DFT results

According to mBJ, rhombohedral AlInSb$_2$ (No. 160) ((0001)-plane biaxial strain: +1%) has a reciprocal of the direction-averaged inverse hole effective mass of 0.145 m0.
At the rev-vdW-DF2 level, hexagonal BiTeF (No. 186) shows a reciprocal of the direction-averaged inverse hole effective mass of 0.427 m0.
According to r²SCAN, tetragonal CdAg$_2$SiSe$_4$ (No. 121) has a reciprocal of the direction-averaged inverse hole effective mass of 0.746 m0, a Voigt–Reuss–Hill shear modulus of 14.48 GPa, a Hill Young's modulus E$_H$ of 39.93 GPa, a C$_{11}$ of 67.89 GPa and a C$_{12}$ of 49.30 GPa.
According to MGGAC, tetragonal SnNa$_2$MgS$_4$ (No. 82) has a reciprocal of the direction-averaged inverse hole effective mass of 0.887 m0.
According to SOGGA, rhombohedral ZnNa$_4$Sb$_2$ (No. 166) has a reciprocal of the direction-averaged inverse hole effective mass of 0.533 m0.
At the r²SCAN level, orthorhombic MoMg$_2$O$_5$ (No. 63) (at 5 gigapascals) shows a reciprocal of the direction-averaged inverse hole effective mass of 1.657 m0.
According to r²SCAN, Cs3K2AuBi2 (R-3m) (+5.4% shear strain between [0001] and [11-20]) has a reciprocal of the direction-averaged inverse hole effective mass of 0.898 m0, a strain energy per atom of 1.964 meV atom⁻¹ and a shearing stress of 0.267 GPa.
At the BEEF-vdW level, LuNbO4 (I41/a) (on the lattice of LuBiO4) shows a reciprocal of the direction-averaged inverse hole effective mass of 2.558 m0.
At the DFT-LDA level, orthorhombic C$_6$H$_2$F$_2$N$_2$O (No. 19) (remark: doubtful) shows a reciprocal of the direction-averaged inverse hole effective mass of 7.810 m0.
At the optB88-vdW level, monoclinic AgYSSe (No. 4) (at 2 gigapascals) shows a reciprocal of the direction-averaged inverse hole effective mass of 0.538 m0.
According to MS2, KTlBr2 (R-3m) has a reciprocal of the direction-averaged inverse hole effective mass of 1.166 m0.
According to r²SCAN, BaSbO3 (C2/m) (+2.25% uniaxial strain along [001], other dimensions held) (remark: doubtful) has a reciprocal of the direction-averaged inverse hole effective mass of 0.628 m0.
According to r²SCAN, orthorhombic Be$_4$CdS$_3$Te$_2$ (No. 44) has a reciprocal of the direction-averaged inverse hole effective mass of 0.456 m0.
At the HSE level, parawollastonite-type cadmium metasilicate (ε_[010] = -2%, uniaxial) (remark: doubtful) shows a reciprocal of the direction-averaged inverse hole effective mass of 6.651 m0.
At the r²SCAN+rVV10 level, rhombohedral Be$_2$SrNa$_2$F$_8$ (No. 166) (remark: doubtful) shows a reciprocal of the direction-averaged inverse hole effective mass of 5.051 m0.
At the PBEsol+D3(BJ) level, BeCd3TeS3 (Amm2) shows a reciprocal of the direction-averaged inverse hole effective mass of 0.272 m0 and a median energy of optical transitions of 5.038 eV.